Simulation summary

optB88-vdW predicts that a (001) slab of Zr-Ti-Nb compound ZrTi3Nb3 (approximately 15 Å thick, indexed in the ordered unit cell, with Ta on the outermost Zr sites) has a DOS within ~0.2 eV of EF of 1.396 states/eV per atom.
r2SCAN meta-GGA predicts that Zr3MnAl3Si2 (zirconium manganese aluminum silicide) [P-62m] has a DOS within ~0.2 eV of EF of 0.420 states/eV per atom.
r2SCAN+SOC predicts that the Pt-Pd compound Pt3Pd [P6_3/mmc] has a DOS within ~0.2 eV of EF of 1.574 states/eV per atom.
r2SCAN meta-GGA predicts that the (10-10) surface of NiNbP2 [P63/mmc] (11.6 Å film) has a DOS within ~0.2 eV of EF of 0.503 states/eV per atom.
DFT-LDA gives the (100) surface of WZnAl2 [I-4m2] (9.2 Å film) a DOS within ~0.2 eV of EF of 0.469 states/eV per atom.
r2SCAN+SOC gives the (1 1 0) face of Ag-Cu-Zn compound Ag4CuZn5 [P4/mmm] (4.2 Å thick film) (remark: doubtful) a DOS within ~0.2 eV of EF of 0.291 states/eV per atom.
SOGGA predicts that the (10-10) face of Yb-Zn-Sn compound YbZnSn [P6_3mc] (8.0 Å thick film) (remark: doubtful) has a DOS within ~0.2 eV of EF of 0.636 states/eV per atom.
r2SCAN meta-GGA predicts that the (1 1 0) face of Ba-Ca-Zn compound Ba4CaZn [P4/mmm] (8.7 Å thick film) has a DOS within ~0.2 eV of EF of 1.354 states/eV per atom.